{"formula": "Cs2Mg3H8", "sg": "C2/m", "xc": "r²SCAN", "mean energy to give off all its H2 [eV per molecule]": 1.04, "mass that it can give off as H2 [%]": 2.33}
{"formula": "Ti13K12Te26", "sg": "R-3", "xc": "PBEsol", "volume [Å³/atom]": 29}
{"formula": "Ag2Bi2O3", "sg": "P-1", "xc": "r2SCAN+rVV10", "density [g/cm³]": 9.23, "energy above competing phases [meV/atom]": 75, "cohesive energy [eV/atom]": 3.74, "states at Fermi level [per eV per atom]": 0.09}
{"formula": "VMnC", "sg": "Pmn21", "xc": "r²SCAN", "volume [Å³/atom]": 10}
{"formula": "HfGaAuO3", "sg": "P-1", "xc": "r²SCAN", "formation energy [eV/atom]": -2.4}
{"formula": "Be7B2C3", "sg": "R3m", "xc": "r²SCAN", "shear modulus [GPa]": 235, "Young's modulus [GPa]": 511}
{"formula": "In3Cu5 (100) surface", "sg": "Pmm2", "xc": "r²SCAN", "surface energy [J/m2]": 0.9}
{"formula": "Mo2HfO6", "sg": "P2_1/c", "xc": "r²SCAN", "formation energy [eV/atom]": -2.7}